DFT results

Calculations on a W interstitial in NiSi2 in Fm-3m with r²SCAN (remark: not checked against measurements; the real crystal may never be dilute in its defects) yield an E_f − E_f,min for W sites, Ni-rich limit bounded by zero native defect formation energy of 0.41 eV.